DFT results

* Sc<sub>4</sub>PdGa<sub>3</sub> intermetallic (space group Pmm2), neutral gallium vacancy (site 1 of 3), 32-atom cell: PBEsol density of states within about 0.4 eV of the Fermi level 0.831 states/eV per atom
* ZrSnSSe<sub>3</sub> (space group Pmn2<sub>1</sub>): rev-vdW-DF2 density of states within about 0.4 eV of the Fermi level 0.277 states/eV per atom
* famatinite Cu<sub>3</sub>SbS<sub>4</sub> (space group I-42m), indium substitutional on antimony, 1 in 4: LDA density of states within about 0.4 eV of the Fermi level 0.406 states/eV per atom
* Y<sub>4</sub>AsTe<sub>3</sub> (space group Cmmm), gallium substitutional on arsenic, 1 in 4: vdW-DF3-opt2 density of states within about 0.4 eV of the Fermi level 0.435 states/eV per atom
* palladium platinum germanide (PdPt<sub>3</sub>Ge<sub>2</sub>) (space group Pmc2<sub>1</sub>): r2SCAN+rVV10 density of states within about 0.4 eV of the Fermi level 0.183 states/eV per atom
* Fe<sub>3</sub>Co<sub>2</sub>Ni<sub>7</sub> intermetallic (space group Amm2), neutral interstitial carbon atom, 24-atom cell: r2SCAN density of states within about 0.4 eV of the Fermi level 0.558 states/eV per atom, spin polarisation near the Fermi level -49.51 %, net spin moment of the cell 33.59 μB, largest spin moment on one atom 3.176 μB
* TiAgAl2 (space group P4mm), neutral Ag vacancy, 32-atom cell: r2SCAN+D3(BJ)-ATM density of states within about 0.4 eV of the Fermi level 0.515 states/eV per atom
* ScCoGa<sub>3</sub> intermetallic (space group Pm-3m), neutral scandium-on-gallium antisite defect (14-fold site), 30-atom cell: PBEsol density of states within about 0.4 eV of the Fermi level 0.579 states/eV per atom
* AgCu<sub>2</sub>Al<sub>4</sub> intermetallic (space group I4mm), manganese substitutional on copper (next to 8 Al and 4 Cu), 1 in 10: r2SCAN density of states within about 0.4 eV of the Fermi level 0.361 states/eV per atom, spin polarisation near the Fermi level -4.90 %, net spin moment of the cell 3.47 μB, largest spin moment on one atom 3.300 μB
* face-centered cubic Au, substitutional sodium atom, 1 in 27: r2SCAN (remark: doubtful) density of states within about 0.4 eV of the Fermi level 0.277 states/eV per atom
* RuIrCuAl (space group P4mm), Ag substituting for Cu, 1 in 8: HSE03 density of states within about 0.4 eV of the Fermi level 0.552 states/eV per atom
* IrGe4 (space group P3121), Mg substituting for Ir, 1 in 6: PBEsol density of states within about 0.4 eV of the Fermi level 0.303 states/eV per atom